Task: estimate the revPBE result for triclinic PdPtSe2S2 (P-1, no. 2) (remark: doubtful: it includes the strain energy of another functional's geometry).
Answer: PdSeS–PtSeS mixing energy (P21/c endmembers as reference) -1.468 meV/atom